{"compound": "Fe₂CoPd₈", "space_group": "C2/m", "method": "SevenNet-l3i5 (machine-learned potential)", "bulk modulus [GPa]": 148}
{"compound": "Cu₄TeSeS₆", "space_group": "P1", "method": "PET-OMat-S (machine-learned potential)", "formation energy [eV per atom]": -0.1}
{"compound": "CoAu₃Ta₄", "space_group": "P-3m1", "method": "DFT (LDA)", "lowest optical phonon at the zone centre (negative if imaginary) [cm⁻¹]": 39.48}
{"compound": "MgV2O2F8", "space_group": "C2/m", "method": "r²SCAN+D3(BJ)", "formation energy [eV per atom]": -3.1}